First-principles data

compound, system, theory, remark, "adsorption energy, negative when adsorption is favourable [eV]"
"RuCp2 adsorbed on θ-TaN(0001), with a full layer of NH in the places of the next N", associative (non-dissociative) adsorption at 1.12 nm⁻², rev-vdW-DF2, not checked against measurements; an idealized termination, -0.51